Computed values

TlRuO4 in P2/c; r2SCAN; formation energy: -0.9 eV/atom
monoclinic NiCoSnO<sub>5</sub> in P2<sub>1</sub>/c, monoclinic; r2SCAN+U+rVV10; formation energy: -1.4 eV/atom
hexagonal NbMnSi in P-62m, hexagonal; PBEsol; formation energy: -0.6 eV/atom
orthorhombic VNi<sub>3</sub>P<sub>3</sub> in Pmn2<sub>1</sub>, orthorhombic; r2SCAN+rVV10; formation energy: -0.6 eV/atom
cubic P<sub>4</sub>O<sub>10</sub> (tetraphosphorus decaoxide) in I-43m, cubic; r2SCAN; formation energy: -2.1 eV/atom [experimental value: P4O10 (phase not stated): formation enthalpy = -3008 kJ/mol, or -2.227 eV/atom (298 K)]
InW2N5 in P-3; r2SCAN; formation energy: -0.3 eV/atom
triclinic BaZr<sub>4</sub>Si<sub>2</sub> in P-1, triclinic; r2SCAN; formation energy: -0.6 eV/atom
orthorhombic Mg<sub>2</sub>Pt<sub>2</sub>H in Cmce, orthorhombic; PBEsol; formation energy: -0.6 eV/atom
Ti2W7Fe in P4/mmm; r2SCAN; formation energy: -0.1 eV/atom
monoclinic MgPdV<sub>2</sub>O<sub>6</sub> in C2/c, monoclinic; r2SCAN+U; formation energy: -2.2 eV/atom
tetragonal ZrWC<sub>2</sub> in P4/mmm, tetragonal; r2SCAN; formation energy: -0.3 eV/atom
rhombohedral CsFe<sub>3</sub>V<sub>2</sub>O<sub>10</sub> in R3, rhombohedral; r2SCAN+U; formation energy: -2.0 eV/atom
monoclinic FeInIrS<sub>5</sub> in C2/m, monoclinic; r2SCAN+rVV10; formation energy: -0.5 eV/atom
orthorhombic Sr<sub>2</sub>TaP<sub>2</sub> in Pmc2<sub>1</sub>, orthorhombic; r2SCAN; formation energy: -1.0 eV/atom
Sr2MnAuTe2F3 in R-3m; r2SCAN+rVV10; formation energy: -2.4 eV/atom
CrGa4Ge in C2/m; r2SCAN; formation energy: 0.0 eV/atom
orthorhombic GaHfF<sub>7</sub> in Cmme, orthorhombic; r2SCAN+rVV10; formation energy: -3.6 eV/atom
orthorhombic La<sub>2</sub>MgPtSe<sub>5</sub> in Pmc2<sub>1</sub>, orthorhombic; r2SCAN+rVV10; formation energy: -1.6 eV/atom
orthorhombic NiPd<sub>2</sub>O<sub>5</sub> in Cmcm, orthorhombic; r2SCAN+U; formation energy: -0.6 eV/atom
monoclinic Y<sub>4</sub>FeTaO<sub>10</sub> in Pm, monoclinic; r2SCAN+U; formation energy: -3.5 eV/atom
monoclinic Ta<sub>2</sub>S<sub>5</sub> in P2<sub>1</sub>/m, monoclinic; r2SCAN+rVV10; formation energy: -1.0 eV/atom
K2Na3B3 in P-4m2; r2SCAN; formation energy: 0.0 eV/atom
HfZrSnO6 in P21/c, no spin; r2SCAN+rVV10; formation energy: -3.2 eV/atom
orthorhombic CdAlSbSe in Pmn2<sub>1</sub>, orthorhombic; r2SCAN+rVV10; formation energy: -0.5 eV/atom